r2SCAN + T-matrix and Boltzmann transport run on cubic BAs (F-43m), Be on B's site, charge -1, no free-carrier scattering, 1e20 defects/cm³ (remark: this method missed its lab check on dopants that give free carriers) finished: avg. phonon-defect scattering rate (ΔIFC only, f = 1.5 THz) = 0.057 ns⁻¹, avg. phonon-defect scattering rate (ΔIFC only, f = 2 THz) = 0.19 ns⁻¹, avg. phonon-defect scattering rate (ΔIFC only, f = 3 THz) = 1.3 ns⁻¹, avg. phonon-defect scattering rate (ΔIFC only, f = 4 THz) = 9.1 ns⁻¹, avg. phonon-defect scattering rate (ΔIFC only, f = 6 THz) = 30 ns⁻¹, avg. phonon-defect scattering rate (ΔIFC only, f = 8 THz) = 21 ns⁻¹
BEEF-vdW on rev-vdW-DF2 geometries run on hydroxylated α-Al2O3(0001), with 15.3 bridging OH per nm², ordered monolayer of the silanetriol C12H28O3Si (O-H* + R-Si(OH)3 → O-Si(OH)2R* + H2O, R = dodecyl) (remark: not checked against measurements; the silanes aren't cross-linked; a small difference, which magnifies errors) finished: incremental reaction energy per added molecule (3.41 → 5.11 nm⁻², negative if exothermic) = 0.5 eV